First-principles data

Crystal  System  Theory  Remark  Ga 1s binding energy shift in the initial-state approximation, relative to the Ga mean in the pristine film [eV]
amorphous InGaZnO₄ generated with a cooling rate of 3 K/ps  Ga atom (neighbours O at 1.83, 1.84, 1.85 and 1.86 Å; nearest metal Zn at 2.90 Å), defect-free, quenched sample 7  r²SCAN  not checked against measurements; a learned potential made the glass  -0.33